Compound; Space group; Theory; Energy of formation [eV/atom]
Na₂LiNb₃O₉ (sodium lithium niobium oxide); P3c1, trigonal; DFT-r2SCAN; -2.7